According to r²SCAN+rVV10//rev-vdW-DF2, AlH3Cl(a) → AlH2Cl(a) + H(a) on the W(110) facet (remark: this method puts whole depositions too far uphill) has a reaction energy (each species adsorbed separately) of -0.30 eV.